Task: estimate the a fit to the RPA's screening (on r²SCAN's bands) result for Sb₂Si₃O₉ (P6₃/m).
Answer: inverse range of the screening 1.35 Å⁻¹

Q: What does r²SCAN+rVV10 give for CoIn₃₁Sn₁₆Se₁₆ (P2)?
A: The bulk modulus is 43 GPa.

Q: What does r2SCAN meta-GGA give for BaPt₂SnSb (P2₁/m)?
A: The formation energy is -0.9 eV per atom.

Q: What does r2SCAN meta-GGA give for Cu₄Al (P2₁3)?
A: The mean energy of a set of vacancies is 0.79 eV.

Q: What does RPA, on RPBE's structures give for the (001) surface of TbRh2Si2 (I4/mmm)?
A: The adsorption energy of CO in the RPA is -1.37 eV.

Q: What does r²SCAN+rVV10 give for CdI2-type manganese(II) iodide?
A: The barrier to sliding is 1.14 meV/Å² and the barrier to sliding, at the harder gap if there are two is 1.14 meV/Å².

Task: estimate the QSGW result for Ag₂HgGeTe₂Se₂ (C2).
Answer: calculated band gap 0.8 eV

In experiments on Cs2Zn3S4 (Ibam), the density is 4.22 g/cm³ (Cs2Mn3S4 type, directly measured density).
Task: estimate the r2SCAN meta-GGA result for Cs₂Zn₃S₄ (Ibam).
Answer: density 4.23 g/cm³, energy above competing phases -35 meV/atom and cohesive energy 3.13 eV/atom

Q: What does r2SCAN meta-GGA give for AuCu3-type UGe₃ (Pm3̄m)?
A: The mean energy of a set of vacancies is 0.79 eV.

Task: estimate the r²SCAN+rVV10 result for Y₃Cu₄Sn₄ (Immm).
Answer: elongation of the equilibrium shape 1.06, flatness of the equilibrium shape 1.182, share of the equilibrium shape on its main form of face 32 %, mean surface energy of the equilibrium shape 1.31 J/m², formation energy of a 5 nm particle -0.383 eV per atom and sphericity of the equilibrium shape 0.95

Task: estimate the r²SCAN+U result for Ag₂CuCoO₄ (P2/m).
Answer: largest atomic moment 0.96 μB, magnetisation 0.00 T and lead of parallel spins over the best other order -39 meV per magnetic atom

Task: estimate the r²SCAN+rVV10 result for Ca₄As₂S (I4̄2d).
Answer: formation energy -1.7 eV per atom

Q: What does the study of doping limits (r²SCAN, against HSE06's band edges) give for Sc3Ga5O12 (Cm)?
A: The n-type doping limit below the conduction-band bottom is -0.18 eV.

Q: What does r2SCAN meta-GGA give for Heusler Ni2ZrGa (Fm-3m)?
A: The formation energy is -0.5 eV per atom.

Q: What does r2SCAN meta-GGA give for Sc₂TiO₅ (Cmc2₁)?
A: The net magnetic moment is 0.0 μB per atom.

Q: What does RPA, on RPBE's structures give for a (0001) slab of Nb₂AlB₆ (P6/mmm)?
A: The adsorption energy of CO in the RPA is -0.21 eV.

Task: estimate the HSE06 with spin-orbit coupling where it matters, at 300 K result for Ba2CdTe3 (Pnma).
Answer: density-of-states mass of the holes in HSE06 0.61 mₑ

Task: estimate the r2SCAN meta-GGA result for the (102) surface of ErPt2Si2 (I4/mmm).
Answer: surface energy 1.3 J/m²

Q: What does r2SCAN meta-GGA give for ScTi2VC4 (Cmmm)?
A: The density is 4.84 g/cm³, the energy above competing phases is 49 meV/atom, the cohesive energy is 6.83 eV/atom and the states at Fermi level is 0.15 per eV per atom.

Q: What does r2SCAN meta-GGA give for FePd15Cu4 (P4/mmm)?
A: The bulk modulus is 180 GPa.

Q: What does r2SCAN meta-GGA give for Ca2P6O17 (P21)?
A: The electronic permittivity by r2SCAN is 2.29.

Q: What does r²SCAN+rVV10 give for a (010) slab of Mg₃MoN₄ (Pmn2₁)?
A: The surface energy is 1.4 J/m².

Task: estimate the r²SCANh result for chalcopyrite copper aluminum disulfide.
Answer: net magnetic moment 0.0 μB per atom

Q: What does HSE06 hybrid DFT give for RbSbSe₂ (C2/c)?
A: The calculated least direct gap is 2.11 eV and the calculated band gap with spin-orbit coupling is 1.98 eV.